Computed values

rhombohedral caesium germanium bromide (space group R3m) by r2SCAN+rVV10, for one domain at 0 K -> magnitude of the longitudinal piezoelectric coefficient d<sub>33</sub> along c 29.9 pC/N
Na<sub>3</sub>Sm<sub>2</sub>(BO<sub>3</sub>)<sub>3</sub> (space group Ima2) by PBEsol, for one domain at 0 K -> magnitude of the longitudinal piezoelectric coefficient d<sub>33</sub> along c 3.6 pC/N
AgZnPO4 (space group I-4) by PBEsol, for one domain at 0 K -> magnitude of the longitudinal piezoelectric coefficient d<sub>33</sub> along c 0.0 pC/N
Na2LiNb3O9 (space group P3c1) by r2SCAN, for one domain at 0 K -> magnitude of the longitudinal piezoelectric coefficient d<sub>33</sub> along c 13.5 pC/N